{"formula": "perovskite strontium hafnium sulfide(010) surface", "case": "outermost layer S, subsurface Hf, from the bulk band edges", "xc": "HSE06 hybrid DFT", "E_vac − E_CBM [eV]": 4.60}
{"formula": "CuP10", "sg": "P-1", "case": "(011) surface, ending in P over 3 P, from the bulk band edges", "xc": "HSE06 hybrid DFT", "E_vac − E_CBM [eV]": 3.82}
{"formula": "monoclinic caesium hydrogen sulfate(010) surface", "case": "outermost layer half a plane of O, subsurface O, from the bulk band edges", "xc": "r2SCAN meta-GGA", "E_vac − E_CBM [eV]": 1.14}
{"formula": "C8H12Cu2O8P2", "sg": "P21/c", "case": "(011) surface, ending in H (out of HO) over H (out of CH2O3), O, half a plane of H, 3 H, Cu, H, CHO3 (out of CH2O3), O (out of HO) and CuC, from the bulk band edges", "xc": "r2SCAN+rVV10", "E_vac − E_CBM [eV]": 4.12}
{"formula": "orthorhombic BiCuSF2(130) surface", "sg": "Cmcm", "case": "outermost layer S, subsurface Bi, from the bulk band edges", "xc": "HSE06 hybrid DFT", "E_vac − E_CBM [eV]": 3.41}
{"formula": "tetragonal calcium acetylide(110) surface", "sg": "I4/mmm", "case": "outermost layer CaC2, subsurface CaC2, from the bulk band edges", "xc": "HSE06 hybrid DFT", "E_vac − E_CBM [eV]": 3.22}
{"formula": "rhombohedral SrCaF4(01-15) surface", "sg": "R-3m", "case": "outermost layer F, subsurface Ca, from the bulk band edges", "xc": "r2SCAN meta-GGA", "E_vac − E_CBM [eV]": 0.12}
{"formula": "monoclinic NiS6F2(111) surface", "sg": "C2/m", "case": "outermost layer F (out of SF), subsurface Ni, F (out of SF) and S, from the bulk band edges", "xc": "r2SCAN+rVV10", "E_vac − E_CBM [eV]": 4.94}
{"formula": "orthorhombic YAlS3(121) surface", "sg": "Pnma", "case": "outermost layer S (out of 3 S), subsurface 2 S (out of 3 S) and S, from the bulk band edges", "xc": "r2SCAN meta-GGA", "E_vac − E_CBM [eV]": 3.53}
{"formula": "tetragonal NaGdO2(001) surface", "sg": "I4_1/amd", "case": "outermost layer O, subsurface NaGd, from the bulk band edges", "xc": "HSE06 hybrid DFT", "E_vac − E_CBM [eV]": -0.14}
{"formula": "tetragonal BaAu2Se2(110) surface", "sg": "I4_1/amd", "case": "outermost layer half a plane of Au, subsurface BaSe2, from the bulk band edges", "xc": "HSE06 hybrid DFT", "E_vac − E_CBM [eV]": 3.78}
{"formula": "tetragonal aluminium arsenate(112) surface", "sg": "I-4", "case": "outermost layer half a plane of O, subsurface AlAs, from the bulk band edges", "xc": "r2SCAN meta-GGA", "E_vac − E_CBM [eV]": 5.22}